According to PET-MAD-S 1.6 (machine-learned potential), Rh$_3$S$_8$ (R$\bar{3}$) has a Hill shear modulus of 56.92 GPa, an isotropic Young's modulus in the Voigt–Reuss–Hill (VRH) scheme of 142.5 GPa, a single-crystal elastic constant C11 of 167.8 GPa, a single-crystal elastic constant C12 of 54.01 GPa, a single-crystal elastic constant C13 of 67.24 GPa and a single-crystal elastic constant C33 of 149.4 GPa.
According to DFT (PBEsol), Si$_{Fe}^{×}$ in ScFe$_4$Si$_2$ (P4$_2$/mnm) (relative to the pure elements, supercell of 28 atoms) (remark: doubtful) has a formation enthalpy of -0.24 eV.
At the DFT (PBEsol) level, the (100) surface of Li2EuGeS4 (I-42m) (6.5 Å film) shows an electron affinity of 4.00 eV.
According to rev-vdW-DF2, the (010) face of AgCuO$_2$ (P2$_1$/c) (film thickness 6.5 Å) (remark: doubtful: it includes the strain energy of another functional's geometry) has a surface energy per unit area of 1.37 J m-2.